First-principles data

When orthorhombic manganese arsenide is calculated with DFT (PBE) (remark: not the ground state), the magnetic moment is 0.0 μ_B/atom. When MnAs (phase not stated) is measured, the saturation moment per atom is 1.7 μB (extrapolated to 50 at.% As and 0 K).
When Fe5Co3Ni2 (Cmmm) is calculated with DFT (PBEsol), the magnetic moment is 1.8 μ_B/atom.
When RuCoMnNi (Pmmm) (keeping the RuCoPdNi lattice) is calculated with DFT (PBE) (remark: doubtful), the magnetic moment is 1.0 μ_B/atom.
We ran BLYP on cubic potassium manganese fluoride and found that its magnetic moment is 0.0 μ_B/atom.
When VOTe (Cmmm) (on the lattice of VOSe) is calculated with DFT (PBEsol), the magnetic moment is 0.3 μ_B/atom.
We ran DFT (r2SCAN) on Co2OF2 (C2/m) and found that its magnetic moment is 1.2 μ_B/atom.
We ran LDA+U on sarcopside-type Ni₃P₂O₈ (P2₁/c) (P = 9 GPa) and found that its magnetic moment is 0.5 μ_B/atom.
We ran DFT (PBEsol) on BaCr2SnO6 (P4/mmm) and found that its magnetic moment is 0.4 μ_B/atom.
We ran DFT (r2SCAN) on BaLa2Fe2O7 (I4/mmm) and found that its magnetic moment is 0.0 μ_B/atom.
When Au₂MnSn (Fm3̄m) is calculated with DFT (PBEsol), the magnetic moment is 1.0 μ_B/atom.
When Ca₃Mn₂CrO₈ (P2₁) is calculated with DFT (r2SCAN), the magnetic moment is 0.7 μ_B/atom.
We ran DFT (PBEsol) on MnRu₂Si (Fm3̄m) (keeping the MnFe₂Si lattice) and found that its magnetic moment is 0.7 μ_B/atom.
When CoNi₂ (P3̄m1) is calculated with DFT (r2SCAN), the magnetic moment is 1.1 μ_B/atom.
We ran DFT (PBEsol) on Pb₂FeNbO₆ (Pmm2) (AFM stacking of FM (010) layers) and found that its magnetic moment is 0.0 μ_B/atom.
When NbTiV2O8 (Pm) is calculated with RPBE, the magnetic moment is 0.2 μ_B/atom.
We ran RPBE on CrTiHfN₃ (P3m1) and found that its magnetic moment is 0.3 μ_B/atom.